DFT results

cubic tungsten(VI) oxide, under biaxial strain of +2% in the (001) plane, other dimensions fixed by AM05 → E(ε) − E(0) 21.76 meV per atom, direction-averaged in-plane stress σ_ip (positive for tension) 12.39 GPa